Q: What does rev-vdW-DF2 give for Mg5HgO6 (C2/m, #12) (remark: doubtful: the cell and its end members may not have kept one structure)?
A: The mixing enthalpy with respect to P3221 HgO and P3221 MgO is 104.4 meV atom⁻¹.